Computed values

PBE+D3(BJ) predicts that a 2D sheet of monoclinic W3S4Se2 (Cm) (2 layers thick) (remark: doubtful) has an electron affinity of 4.54 eV.

PBEsol gives a neutral C vacancy (next to 2 Hf and 4 Ti) in Hf2TiC3 (I4/mmm) (30-atom cell) a density of states within about 0.4 eV of the Fermi energy of 0.212 states/eV per atom.

LDA gives a (110)-oriented film of gallium arsenide GaAs (t ≈ 10 Å, outermost As atoms replaced with Sb) an electron affinity of 4.42 eV.

PBE+D3(BJ) predicts that tetragonal beryllium cadmium tin phosphide BeCdSn2P4 (I-4) has a direction-averaged hole mass mh (harmonic mean) of 0.166 mₑ.

PET-MAD-S 1.6 (machine-learned potential) gives rhombohedral indium gallium aluminum antimonide InGaAl2Sb4 (R3m) a G_Hill of 24.51 GPa, an E_VRH of 62.79 GPa, a second-order elastic constant C11 of 84.80 GPa, a second-order elastic constant C12 of 31.32 GPa, a second-order elastic constant C13 of 26.05 GPa and a second-order elastic constant C33 of 93.75 GPa.

vdW-DF2 gives tetragonal potassium copper sulfide KCu4S3 (P4/mmm) (remark: doubtful) a density of states within about 0.4 eV of the Fermi energy of 0.399 states/eV per atom.

MACE-MPA-0 (machine-learned potential) predicts that a neutral Bi vacancy in tetragonal intermetallic KMgBi (P4/nmm) (24-atom simulation cell, with respect to the elemental phases) has a defect formation energy of 2.50 eV.

MACE-MPA-0 (machine-learned potential) gives hexagonal intermetallic CoNi3 (P6_3/mmc) a volume per atom of 10.9 Å³/atom.